DFT results

According to DFT-r2SCAN, RuB (P-6m2) (+2% biaxial strain in the (10-10) plane, other dimensions held) has an average DOS within approximately ±0.2 eV of the Fermi level of 0.272 states/eV per atom, an average electron speed at the Fermi level of 6.720 10⁵ m/s, an energy relative to the unstrained structure of 19.79 meV per atom and an average in-plane stress (tensile positive) of 14.97 GPa. According to DFT-HSE06, Y2PdRh (No. 123) has an average DOS within approximately ±0.2 eV of the Fermi level of 0.502 states/eV per atom and an average electron speed at the Fermi level of 6.302 10⁵ m/s. According to DFT-PBEsol, Rh5Ag (No. 123) (P = 4 GPa) has an average DOS within approximately ±0.2 eV of the Fermi level of 1.269 states/eV per atom. According to HISS, HfZnIn (P63/mmc) has an average DOS within approximately ±0.2 eV of the Fermi level of 0.235 states/eV per atom.